According to DFT-LDA, a 5-layer stack of WS2 in AbA BcB CbC BaB AbA stacking (stacking written from the bottom layer up, anion sites capitalized) (remark: not checked against measurements) has a valence band maximum relative to the vacuum above of -5.334 eV and a conduction band minimum relative to the vacuum above of -4.403 eV.